First-principles data

| crystal | space group | functional | result |
|---|---|---|---|
| GeSiO4 | F-43m | r2SCAN | electron effective mass 0.49 m_e |
| ordered WGe₀.₂₅Si₁.₇₅ | Pm | PBE | shortest distance from Ge to its first shell of neighbours 2.643 Å; longest distance from Ge to its first shell of neighbours 2.678 Å |